Simulation summary

We ran PBEsol on the neutral As$_{\mathrm{Cd}}$ defect in ordered CdAs$_{0.5}$P$_{1.5}$ (C2) (24-atom supercell, elemental reference states) and found that its energy of formation is 1.75 eV.

When the neutral v$_{\mathrm{Ta}}$ defect in WC-type tantalum(III) nitride (tantalum-rich, 36 atoms/cell) is calculated with PET-OMat-S (machine-learned potential), the energy of formation is 2.31 eV.